First-principles data

Task: estimate the RPBE result for Ge at the Rh(111)/α-quartz SiO2(0001) coincidence interface with O-terminated SiO2 (1 solute per 0.81 nm², 13:4 surface unit cell match, twist angle 13.9°, SiO2 strain -1.5% and -1.5%) (remark: not checked against measurements; an idealized interface, with no sites tried inside the SiO2; may depend strongly on the coverage).
Answer: solute segregation energy to the lowest-energy site from a substitutional site in bulk Rh (negative if bound) -1.19 eV

Q: What does r²SCAN give for Sn segregated at the Σ3 (111)[1-10] symmetric tilt grain boundary in fcc Rh (areal solute density 1/0.75 nm⁻²) (remark: this method missed its lab check)?
A: The solute segregation energy to the lowest-energy site from a substitutional site in bulk Rh (negative if bound) is -0.04 eV.

Q: What does RPBE give for interfacial Cu in coherently matched Rh(111)/Ru(0001) (one solute per 0.75 nm² of interface, lattice-matched at 1:1 surface cells with a 0° twist, mismatch strain of -0.6% and -0.6% taken up by Ru) (remark: not checked against measurements; an idealized interface, with no sites tried inside the Ru)?
A: The solute segregation energy to the lowest-energy site from a substitutional site in bulk Rh (negative if bound) is -0.05 eV.

Q: What does GGA-PBEsol give for rhenium at the coincidence-lattice interface of rhodium (111) with the titanium-terminated (111) face of TiN (1 solute per 1.00 nm², 16:13 surface unit cell match, twist angle 13.9°, TiN strain -0.4% and -0.4%) (remark: not checked against measurements; an idealized interface, with no sites tried inside the TiN)?
A: The solute segregation energy to the lowest-energy site from a substitutional site in bulk Rh (negative if bound) is 0.18 eV.